First-principles data

Formula & System & Method & Remark & Result \\
\hline
SiH2(NEt2)2 adsorbed on bare Mo(110) & coverage 0.65 per nm², intact & r2SCAN+rVV10 & at best metastable, as a reacted form is lower in r2SCAN+rVV10 & d$_{min}$(Si_ads-Mo_surf) 2.49 Å; d$_{min}$(N_ads-Mo_surf) 2.57 Å; d$_{min}$(H_ads-Mo_surf) 1.82 Å; largest change in Si-H bond length on adsorption 0.188 Å; largest change in Si-N bond length on adsorption 0.102 Å; largest change in C-N bond length on adsorption 0.031 Å \\
SiBr$_{2}$I adsorbed on the Si-terminated Mo$_{3}$Si(110) surface & - & rev-vdW-DF2 & - & d$_{min}$(Si–Mo), adsorbate Si to surface Mo 2.46 Å; shortest bond from adsorbate Si to surface Si 2.93 Å; d$_{min}$(Br–Mo), adsorbate Br to surface Mo 2.83 Å; d$_{min}$(I–Mo), adsorbate I to surface Mo 2.99 Å; longest Br-Si bond length in the adsorbate 2.43 Å; Si-I bond length of the adsorbed species 2.71 Å \\
SiI$_{2}$OH on Si-terminated tetragonal MoSi$_{2}$(112) & - & rev-vdW-DF2 & some starts fell apart, so it may be short-lived & d$_{min}$(Si–Mo), adsorbate Si to surface Mo 2.46 Å; shortest bond from adsorbate Si to surface Si 2.78 Å; d$_{min}$(I–Si), adsorbate I to surface Si 2.69 Å; O-H bond length of the adsorbed species 0.99 Å; O-Si bond length of the adsorbed species 1.65 Å; longest Si-I bond length in the adsorbate 2.77 Å \\